Q: What does WC give for beta-Mn-type Mo₃Al₂C?
A: The DOS near EF (about ±0.4 eV) is 0.684 states/eV per atom.

Q: What does SOGGA give for a V_O (q = 0) center (site 2 of 2) in La₄Cu₃S₄O₄ (Fmm2) (periodic cell with 30 atoms)?
A: The DOS near EF (about ±0.4 eV) is 0.012 states/eV per atom.

Q: What does DFT (PBEsol) give for a V_Zn (q = 0) center (site 1 of 3) in Pt₂Cu₃Zn₃ (Pmmm) (periodic cell with 32 atoms)?
A: The DOS near EF (about ±0.4 eV) is 0.270 states/eV per atom.

Q: What does AM05 give for Sc6Ga2N (Fm-3m)?
A: The DOS near EF (about ±0.4 eV) is 0.863 states/eV per atom.

Q: What does vdW-DF-cx give for Ir substituting for Si in Fe5Si3 (P63/mcm) (1 in 12) (remark: doubtful: the cells may differ in a second way, such as a distortion that only some of them made, so their differences needn't come from the stated change)?
A: The DOS near EF (about ±0.4 eV) is 0.878 states/eV per atom, the DOS spin polarization near EF is -40.50 %, the net spin magnetic moment per cell is 35.62 μB and the maximum site-projected spin moment is 2.580 μB.

Q: What does r2SCAN+D3(BJ)-ATM give for S substituting for N (next to 2 Hf and 4 Zr) in Hf2Zr2N3 (P-1) (1 in 12)?
A: The DOS near EF (about ±0.4 eV) is 0.374 states/eV per atom.

Q: What does LDA (VWN) give for WMo₂Ru₅ (Fmm2)?
A: The DOS near EF (about ±0.4 eV) is 0.845 states/eV per atom.

Task: estimate the HSE12s result for Sc₂Ir₃Sn₂ (R3m).
Answer: DOS near EF (about ±0.4 eV) 0.280 states/eV per atom

Task: estimate the DFT (PBEsol) result for an Ag_Pd center in PdNiCuSn (Pmmm) (12.5% Ag substitution).
Answer: DOS near EF (about ±0.4 eV) 0.454 states/eV per atom

Task: estimate the r2SCAN+rVV10 result for a V_Y (q = 0) center in YFeSi (P4/nmm) (periodic cell with 24 atoms).
Answer: DOS near EF (about ±0.4 eV) 0.748 states/eV per atom

Task: estimate the r2SCAN+rVV10 result for a Ni_Ge (q = 0) center (4-fold site) in Ba₂Pt₄NiGe₃ (P4̄m2) (periodic cell with 30 atoms).
Answer: DOS near EF (about ±0.4 eV) 0.693 states/eV per atom

Task: estimate the DFT (r2SCAN) result for a neutral N vacancy (site 1 of 2) in Y3Zr2N4 (P-3m1) (36-atom cell).
Answer: DOS near EF (about ±0.4 eV) 0.421 states/eV per atom

Task: estimate the DFT (r2SCAN) result for FePt4Ni7 (P-1).
Answer: DOS near EF (about ±0.4 eV) 0.869 states/eV per atom, DOS spin polarization near EF -62.66 % and maximum site-projected spin moment 3.300 μB

Task: estimate the mBEEF result for a Sn_Ag center (site 1 of 2) in 4H-metallic silver (P6₃/mmc) (1 in every 36 substituted) (remark: doubtful).
Answer: DOS near EF (about ±0.4 eV) 0.251 states/eV per atom

Task: estimate the BEEF-vdW result for Ti₂V₈GeSi₅ (P1).
Answer: DOS near EF (about ±0.4 eV) 0.824 states/eV per atom

Task: estimate the DFT (PBEsol) result for a Sc_Ta center in TaNbMo₂C₂ (P3m1) (1 in every 4 substituted).
Answer: DOS near EF (about ±0.4 eV) 0.393 states/eV per atom

Q: What does r2SCAN+rVV10 give for LiZrMn2Se6 (P-3m1)?
A: The DOS near EF (about ±0.4 eV) is 0.302 states/eV per atom, the DOS spin polarization near EF is 90.75 % and the maximum site-projected spin moment is 3.778 μB.

Q: What does DFT (LDA) give for Ba₂Pt₃CuGe₄ (P4̄m2)?
A: The DOS near EF (about ±0.4 eV) is 0.514 states/eV per atom.

Task: estimate the hybrid DFT (HSE06) result for a neutral Mo-on-Pd antisite in MoPd12 (Im-3) (26-atom cell).
Answer: DOS near EF (about ±0.4 eV) 0.602 states/eV per atom

Q: What does hybrid DFT (HSE06) give for a Ge_In center in Au₂In (Cmc2₁) (1 in every 12 substituted)?
A: The DOS near EF (about ±0.4 eV) is 0.221 states/eV per atom.

Task: estimate the DFT (PBEsol) result for a V_P (q = 0) center in RbMnP (P4/nmm) (periodic cell with 24 atoms) (remark: doubtful: the run may have ended in a false, metastable or unconverged electronic or spin state).
Answer: DOS near EF (about ±0.4 eV) 0.752 states/eV per atom, DOS spin polarization near EF -37.11 %, net spin magnetic moment per cell 15.72 μB and maximum site-projected spin moment 2.430 μB

Task: estimate the optB88-vdW result for La₆IrCoPt₂ (R3).
Answer: DOS near EF (about ±0.4 eV) 0.802 states/eV per atom

Task: estimate the DFT (PBEsol) result for a Hᵢ (q = 0) center in BaPtAl₆ (P4/mmm) (periodic cell with 32 atoms).
Answer: DOS near EF (about ±0.4 eV) 0.297 states/eV per atom

Q: What does DFT (PBEsol) give for a W_Ta center in Ta₂Fe₃Ni (R3̄m) (1 in every 8 substituted)?
A: The DOS near EF (about ±0.4 eV) is 1.075 states/eV per atom, the DOS spin polarization near EF is 8.40 %, the net spin magnetic moment per cell is 12.06 μB and the maximum site-projected spin moment is 1.267 μB.